Simulation summary

1. Hf3O8Ti (Fmm2), La_Hf (8-fold site), 1 out of 6: vdW-DF-cx highest spin magnetic moment among all atomic sites 0.186 Bohr magnetons